- Y2Si3 (Imm2): r2SCAN meta-GGA formation energy -0.67 eV per atom
- ilmenite cadmium titanate (10-14) surface: r2SCAN+rVV10 surface energy 1.12 J/m²
- Na2CuFeO4 (P2/m), temperature: 300: Boltzmann equation in PET-OMat, on a structure that the potential relaxed and DFT didn't mean width of the phonons, as a share of their frequency, at 300 K by the Boltzmann equation in a learned potential 1.94 %, share of the lattice thermal conductivity that is tunnelling between modes at 300 K by the Boltzmann equation in a learned potential 4.44 %, share of the heat-carrying phonons' scattering that is by four-phonon collisions at 300 K by the Boltzmann equation in a learned potential 7.1 %, free path beyond which half of the heat is carried at 300 K by the Boltzmann equation in a learned potential 14.0 nm
- Mg3MnO4 (Cmmm): r2SCAN+U volume 9.8 Å³ per atom
- CuSc5S8 (F-43m), (210) surface: r2SCAN meta-GGA surface energy 0.67 J/m²
- LiMgPdSn-type TiFeCoAl (100) surface, nonmagnetic calculation: r2SCAN+rVV10 (remark: may be polar) surface energy 3.71 J/m²
- CaMg2P2 (P-3m1): r2SCAN+rVV10 largest acousto-optic figure of merit for longitudinal sound 1.29 10⁻¹⁵ s³/kg, largest Brillouin figure n⁷p²/ρv 158 10⁻⁹ m² s/kg, change of the mean refractive index with pressure 2.42 10⁻³ per GPa, largest stress-optic coefficient 8.76 per TPa
- gallium(III) telluride (010) surface (Cc): r2SCAN meta-GGA surface energy 0.31 J/m²